Simulation summary

Ta in Im-3m, (211) surface
functional: r²SCAN
E<sub>surf</sub>: 2.9 J m⁻²
lab value: Ta (bcc, Im-3m): mean surface energy = 2.9 J/m² (best value, extrapolated to 0 K)